Computed values

CaNi₄Be₈ intermetallic (space group #139); a learned potential, on a structure that the potential relaxed and DFT didn't; V_MLIP (MLIP-relaxed geometry, not DFT-relaxed) 10.26 Å³/atom; E_f (MLIP energy and geometry, not DFT-relaxed) -0.166 eV/atom; ML-potential decomposition energy (negative if stable, structure relaxed by the potential and not by DFT) 154 meV per atom
cobalt tantalum sulfide (CoTa₂S₆) (space group #143); a learned potential, on a structure that the potential relaxed and DFT didn't; V_MLIP (MLIP-relaxed geometry, not DFT-relaxed) 18.49 Å³/atom; E_f (MLIP energy and geometry, not DFT-relaxed) -0.921 eV/atom; ML-potential decomposition energy (negative if stable, structure relaxed by the potential and not by DFT) 45 meV per atom
manganese lead arsenide (Mn₂PbAs₂) (space group #139); a learned potential, on a structure that the potential relaxed and DFT didn't; V_MLIP (MLIP-relaxed geometry, not DFT-relaxed) 21.06 Å³/atom; E_f (MLIP energy and geometry, not DFT-relaxed) -0.088 eV/atom; ML-potential decomposition energy (negative if stable, structure relaxed by the potential and not by DFT) 195 meV per atom
SbSe₂ (space group #12); a learned potential, on a structure that the potential relaxed and DFT didn't; V_MLIP (MLIP-relaxed geometry, not DFT-relaxed) 25.60 Å³/atom; E_f (MLIP energy and geometry, not DFT-relaxed) -0.220 eV/atom; ML-potential decomposition energy (negative if stable, structure relaxed by the potential and not by DFT) 17 meV per atom
Cs₄I₃Si (space group #217); a learned potential, on a structure that the potential relaxed and DFT didn't; V_MLIP (MLIP-relaxed geometry, not DFT-relaxed) 50.90 Å³/atom; E_f (MLIP energy and geometry, not DFT-relaxed) -1.313 eV/atom; ML-potential decomposition energy (negative if stable, structure relaxed by the potential and not by DFT) 59 meV per atom
copper cadmium oxide (CuCd₄O₅) (space group #44); a learned potential, on a structure that the potential relaxed and DFT didn't; V_MLIP (MLIP-relaxed geometry, not DFT-relaxed) 12.44 Å³/atom; E_f (MLIP energy and geometry, not DFT-relaxed) -1.135 eV/atom; ML-potential decomposition energy (negative if stable, structure relaxed by the potential and not by DFT) 64 meV per atom
HgMnGeO4 (space group Pnma); a learned potential, on a structure that the potential relaxed and DFT didn't; V_MLIP (MLIP-relaxed geometry, not DFT-relaxed) 13.28 Å³/atom; E_f (MLIP energy and geometry, not DFT-relaxed) -1.572 eV/atom; ML-potential decomposition energy (negative if stable, structure relaxed by the potential and not by DFT) 73 meV per atom
Ti₃Mn₂In₃ intermetallic (space group #189); a learned potential, on a structure that the potential relaxed and DFT didn't; V_MLIP (MLIP-relaxed geometry, not DFT-relaxed) 17.46 Å³/atom; E_f (MLIP energy and geometry, not DFT-relaxed) -0.126 eV/atom; ML-potential decomposition energy (negative if stable, structure relaxed by the potential and not by DFT) 94 meV per atom
iridium germanide (Ir₈Ge) (space group #139); a learned potential, on a structure that the potential relaxed and DFT didn't; V_MLIP (MLIP-relaxed geometry, not DFT-relaxed) 14.10 Å³/atom; E_f (MLIP energy and geometry, not DFT-relaxed) 0.075 eV/atom; ML-potential decomposition energy (negative if stable, structure relaxed by the potential and not by DFT) 148 meV per atom